{"formula": "Cu1 P1 S1", "sg": "Pnma", "case": "Se dopant on a P site, 1-in-8 replacement", "xc": "MS1", "density of electronic states g(E) within roughly 0.4 eV on either side of the Fermi level [states/eV per atom]": 0.142}
{"formula": "Al1 As3 Ga4 N2", "sg": "R3m", "case": "(11-20) surface plane, 5.5 Å thick film", "xc": "HISS", "electron affinity [eV]": 4.18}
{"formula": "rock-salt titanium(III) nitride", "sg": "Fm-3m", "xc": "SevenNet-l3i5 (machine-learned potential)", "bulk elastic modulus [GPa]": 290, "experiment": "bulk modulus 292 GPa"}
{"formula": "AgCuAl6", "sg": "Fm-3m", "xc": "r2SCAN+rVV10", "remark": "doubtful", "density of electronic states g(E) within roughly 0.4 eV on either side of the Fermi level [states/eV per atom]": 0.371}
{"formula": "RuCuZn2", "case": "(110) film, about 8 Å thick, with Ni for the outermost Cu", "xc": "AM05", "work function Φ [eV]": 4.32}
{"formula": "zirconium disulphide", "case": "Se dopant on a S site in a sheet, Se doping level: 2.08%", "xc": "MS0", "calculated largest energy gap near the Fermi level [eV]": 1.646, "calculated HOMO-LUMO energy gap ΔE_HL [eV]": 1.646}
{"formula": "Rh6 Si4 Y1", "sg": "P-6m2", "case": "Fe dopant on a Rh site (4-fold site), 1-in-18 replacement", "xc": "r²SCAN", "density of electronic states g(E) within roughly 0.4 eV on either side of the Fermi level [states/eV per atom]": 0.390}
{"formula": "Ge2 Zn2 Zr1", "sg": "Cmcm", "case": "(001) surface plane, 3.8 Å thick film", "xc": "r2SCAN+SOC", "remark": "doubtful", "density of electronic states g(E) within roughly 0.2 eV on either side of the Fermi level [states/eV per atom]": 0.437}